First-principles data

1. wurtzite GaN [P63mc], As on N's site next to Mn on Ga's site, charge 0, spin 2, about C3v symmetry, nucleus: Mn with 3 N at 1.99 to 2.00 Å and 1 As at 2.31 Å, part of the defect and with the most spin: HSE06 (remark: not checked against measurements) CQ(⁵⁵Mn) 125 MHz, nuclear quadrupole coupling asymmetry η 0.00